Crystal; Space group; System; Functional; Remark; Result
rutile SnO2; P4_2/mnm; Mn substitutional on Sn (MnSn), charge -1, spin 2, about C2h symmetry, nucleus: O with 2 Sn at 2.04 Å and 1 Mn at 2.05 Å, 2.05 Å from the atom with the most spin, mean of 2 alike; DFT-HSE06; -; "principal ¹⁷O hyperfine value (smallest in size) -6.38 MHz; principal ¹⁷O hyperfine value (middle in size) -7.39 MHz; principal ¹⁷O hyperfine value (largest in size) -7.86 MHz; core-polarization part of the isotropic ¹⁷O hyperfine coupling 0.07 MHz"
oxygen interstitial (O_i) in amorphous Ga-Zn oxide with Ga:Zn = 2:1; -; at a site where it rests at charge 0 as a peroxide ion, with O bonded to Ga at 1.95 Å, Zn at 2.03 Å, Ga at 2.03 Å, and O bonded to Ga at 1.99 Å, Zn at 2.22 Å; DFT-HSE06; "a learned potential made the glass; not checked against measurements, and a related check on crystals missed; a single hole may be bound too weakly; one site in one model; a lower form of another sort isn't counted"; "transition level below conduction band (0/-1) 1.13 eV; transition level above valence band (0/-1) 2.02 eV"
gaseous TaOF3; -; name: trifluorooxotantalum; G0W0@ωB97X-D3(BJ)//ωB97X-D3(BJ); not checked against measurements; "binding energy of occupied level 1 (counted from the highest, with levels of like energy grouped) 13.0 eV; binding energy of occupied level 2 (counted from the highest, with levels of like energy grouped) 13.3 eV; binding energy of occupied level 3 (counted from the highest, with levels of like energy grouped) 16.0 eV; binding energy of occupied level 4 (counted from the highest, with levels of like energy grouped) 16.5 eV; binding energy of occupied level 5 (counted from the highest, with levels of like energy grouped) 16.9 eV; binding energy of occupied level 6 (counted from the highest, with levels of like energy grouped) 17.4 eV"
CuAu-I ordered In0.5Ga0.5As; -; Si–Be defect pair (SiIn–BeGa), ordered alloy, lowest-energy configuration for each charge state; DFT-HSE06; not checked against measurements; "relaxation volume (charge 0) -29.1 Å³; slope of the formation energy with tensile biaxial strain in the (001) plane (charge 0) 105 meV/%; slope of the formation energy with tensile strain under uniaxial stress along [100] of the tetragonal cell (charge 0, minimum over orientations) 51 meV/%; slope of the formation energy with tensile strain under uniaxial stress along [100] of the tetragonal cell (charge 0, maximum over orientations) 52 meV/%"
amorphous HfO2 with 6.7 OH per nm²; -; "band of the O-H stretch of weakly hydrogen-bonded OH bonded to two Hf (the lower in wavenumber of 2 such; one mode per cell) at the reacting site before the step O-H* + O-HfCl3* → (O)2HfCl2* + HCl (earlier: HfCl4 binds at O-H and loses Cl as HCl), 1.2 nm² cell"; DFT-PBEsol; "not checked against measurements; one small patch, and a learned potential made the glass"; infrared intensity (per cell, field normal to the surface) 110 km/mol
HfZrO4; Pc; interstitial N, net spin 0 μB at charge +5 and 1 μB at charge +4, in a metastable form at charge +4; DFT-r2SCAN; "a lower electronic state was found; one charge is never the lowest (negative U); an unsure charge correction; one vibration describes it poorly; one charge would lose its carrier to a band; a lower structure may be missing; such values missed their lab check"; "Huang Rhys factor (charge +5, from the geometry of charge +4) 18; effective phonon energy (charge +5, along the +5/+4 configuration coordinate) 49 meV; effective phonon energy (charge +4, along the +5/+4 configuration coordinate) 36 meV"
regular As–As bond with an extra O near the interface of As-terminated In0.5Ga0.5As(001) capped by Al2O3; -; d = 1.2 Å into In0.5Ga0.5As, interface 1: upper As-term. In0.5Ga0.5As(001)/Al2O3; DFT-HSE06; "one site in one model; one charge is only metastable; the passivant doesn't stay bonded at the defect; a nearby site is lower; a lower state of another sort isn't counted; includes a wider rearrangement of the stack; this method missed its lab check"; transition level above valence band of In0.5Ga0.5As (0/-1) 1.31 eV
gaseous Ir(CH2CHCH2)(C2H5)I(CO)2; -; -; ωB97X-D3(BJ); -; dipole moment 5.21 D
wurtzite GaN; P6_3mc; Ga–B defect pair (Ga_i–B_Ga), charge 0, spin 1/2, about Cs symmetry, nucleus: N with 4 Ga at 1.91 to 1.98 Å, 2.66 Å from the atom with the most spin, mean of 2 alike; r2SCAN on HSE06 geometries; -; "quadrupole coupling eQVzz/h of ¹⁴N -0.97 MHz; net spin on the atom (in its Voronoi cell) 0.011 electrons"
interstitial C near the interface of nitrided SiO2 on the polar faces of 4H-SiC; -; 5.9 Å into the 4H-SiC from interface 1, the Si face, (0001), of 4H-SiC against nitrided SiO2, bonded to 1 C + 2 Si at charge +2, bonded to 1 C + 3 Si at charge -2; DFT-HSE06; "one site in one model; its rebonding leaves an atom further out short of a bond; this method missed its lab check"; "vertical level above valence band of 4H-SiC (charge -1 to -2) 3.07 eV; relaxation energy after the vertical transition (charge -1 to -2) 0.50 eV; vertical level above valence band of 4H-SiC (charge -2 to -1) 2.06 eV; relaxation energy after the vertical transition (charge -2 to -1) 0.51 eV; mass-weighted displacement ΔQ between the charge states (-1/-2) 1.3 amu^½ Å"
the reaction Ni(iPr-dad)2* → Ni(iPr-dad)* + iPr-dad* on Al/Ni-terminated NiAl(110) precovered with 12.2 Al per nm²; -; 1.64 nm² cell, iPr-dad: 1,4-diisopropyl-1,4-diazabutadiene; r2SCAN+rVV10//rev-vdW-DF2; "the same calculation in rev-vdW-DF2 missed its lab check on clean surfaces' barriers; the barrier may be too high, as the path starts above the reactants' lowest state; no saddle was found on the path; it binds differently on the clean surface; the clean surface's value is doubtful"; energy of the proposed path's top less that on the clean surface, both relative to the gas 0.95 eV
pristine β-Si3N4(0001); -; band of the symmetric Si-C stretch of CH3 bonded to Si (one mode per cell) at the reacting site after the step SiMe3(NMe2) → SiMe3* + NMe2*, simulation cell of 1.5 nm²; r2SCAN+rVV10; "not checked against measurements; the product may have lower forms"; infrared intensity (per cell, field normal to the surface) 1.1 km/mol
reaction Si2Cl6* → SiCl2SiCl3* + Cl* on Si-terminated IrSi(011) (axes b < a < c) precovered with 3.8 PF3 per nm²; -; A = 1.57 nm²; r2SCAN+rVV10//rev-vdW-DF2; "the same calculation in rev-vdW-DF2 missed its lab check on clean surfaces' barriers; the saddle has no imaginary mode on a rigid slab; the saddle is mainly another motion than the bond's breaking"; "activation barrier from the adsorbed reactant 1.30 eV; energy of the transition state relative to the gas-phase reactant 0.68 eV; energy of the transition state less that on the clean surface, both relative to the gas 0.60 eV"
4H-SiC; -; S–B defect pair (SC–BC), 4H polytype, charge 0, spin 1/2, on the hexagonal site of C and the quasi-cubic site of C, about C1 symmetry, nucleus: S with 4 Si at 2.16 to 2.28 Å, part of the defect, 2.28 Å from the atom with the most spin; r2SCAN on HSE06 geometries; probably depends on the cell's size; "quadrupole coupling eQVzz/h of ³³S 4.23 MHz; net spin on the atom (in its Voronoi cell) 0.024 electrons"
ordered ZnSe0.25S0.75; P-43m; Gd substitutional on Zn (GdZn), chemically ordered alloy; r2SCAN with HSE06 band edges; "a charge may not be stable; the host's gap may be too narrow; the carriers may be the host's own; this method missed its lab check; 4f levels left out"; "transition level above valence band (+1/-1) 2.98 eV; transition level below conduction band (+1/-1) 0.06 eV"
hafnium- and carbon-doped cubic rocksalt Al0.75Sc0.25N (4.17% of cation sites and 4.17% of anion sites, respectively); -; zero external stress, random alloy modelled by one Al34Sc12Hf2C2N46 SQS; DFT-PBEsol; the same calculation in HSE06 missed its lab check; theoretical band gap (counting any defect levels) 1.18 eV